DFT results

With r2SCAN + T-matrix and Boltzmann transport, we obtain for a F_i center in 3C-SiC (BTE-RTA, T = 300 K, q = -1, n_def = 1e20 cm⁻³, carrier-phonon scattering not included) (remark: this method missed its lab check on dopants that give free carriers; the defect's scattering is probably a little low; may not be converged in the phonon mesh) a phonon frequency at 50% thermal conductivity accumulation of 3.8 THz and a phonon mean free path ℓ at which the normalised accumulated κ is 50% of 960 nm.
Calculations on a Zn_i center in bixbyite In2O3 (BTE-RTA, T = 300 K, q = +2, n_def = 1e20 cm⁻³, carrier-phonon scattering not included) with r2SCAN + T-matrix and Boltzmann transport (remark: this method missed its lab check on dopants that give free carriers; the defect's scattering is probably a little low) yield a phonon frequency at 50% thermal conductivity accumulation of 1.2 THz and a phonon mean free path ℓ at which the normalised accumulated κ is 50% of 160 nm.
With PBEsol (partly with r2SCAN force constants) + T-matrix and Boltzmann transport, we obtain for a Pt_Si center in zinc-blende Ge0.5Si0.5 (BTE-RTA at 300 K, ordered configuration, neutral defect density 1 × 10^20 cm^-3) (remark: the same calculation in r2SCAN missed its lab check; may not be converged in the phonon mesh; rough, as its electronic state depends on the k-points; the real, disordered material conducts heat much less well; rough, as an atom is too loosely held to be harmonic; the force constants are rough) a phonon frequency at 50% thermal conductivity accumulation of 3.1 THz and a phonon mean free path ℓ at which the normalised accumulated κ is 50% of 29 nm.
Calculations on a Cr_Mg center in cubic MgO [#225] (300 K, defect conc. 1E20/cm3, q = +1, 3 unpaired e⁻, relaxation-time approx., excl. free-carrier scattering) with HSE06 (partly with r2SCAN force constants) + T-matrix and Boltzmann transport (remark: the same calculation in r2SCAN missed its lab check on dopants that give free carriers; the defect's scattering is probably a little low; leaves out scattering by the defect's spin or reorientation) yield a phonon frequency at 50% thermal conductivity accumulation of 6.1 THz and a phonon mean free path ℓ at which the normalised accumulated κ is 50% of 39 nm.
Calculations on a Ba_Al center in corundum (Al2O3) (defect charge -1, Ba in a relaxed off-site position, scattering by free carriers excluded, 1e20 defects per cm³, at 300 K within the RTA) with HSE06 (partly with r2SCAN force constants) + T-matrix and Boltzmann transport (remark: the same calculation in r2SCAN missed its lab check on dopants that give free carriers; the defect's scattering is probably a little low) yield a phonon frequency at 50% thermal conductivity accumulation of 4.6 THz and a phonon mean free path ℓ at which the normalised accumulated κ is 50% of 36 nm.
With r2SCAN + T-matrix and Boltzmann transport, we obtain for Pb on Al's site in wurtzite AlN [P63mc] (charge +1, no free-carrier scattering, 1e20 defects/cm³, 300 K, relaxation-time approximation) (remark: this method missed its lab check on dopants that give free carriers; the defect's scattering is probably a little low) a phonon frequency at 50% thermal conductivity accumulation of 7.2 THz and a phonon mean free path ℓ at which the normalised accumulated κ is 50% of 54 nm.
With r2SCAN + T-matrix and Boltzmann transport, we obtain for a H_i center in zinc-blende InP (BTE-RTA, T = 300 K, q = -1, n_def = 1e20 cm⁻³, carrier-phonon scattering not included) (remark: this method missed its lab check on dopants that give free carriers; the defect's scattering is probably a little low; rough, as an atom is too loosely held to be harmonic) a phonon frequency at 50% thermal conductivity accumulation of 1.8 THz and a phonon mean free path ℓ at which the normalised accumulated κ is 50% of 140 nm.
With PBEsol (partly with r2SCAN force constants) + T-matrix and Boltzmann transport, we obtain for a Ge_P center in c-BP (BTE-RTA, T = 300 K, q = -1, n_def = 1e20 cm⁻³, carrier-phonon scattering not included) (remark: the same calculation in r2SCAN missed its lab check on dopants that give free carriers) a phonon frequency at 50% thermal conductivity accumulation of 3.3 THz and a phonon mean free path ℓ at which the normalised accumulated κ is 50% of 770 nm.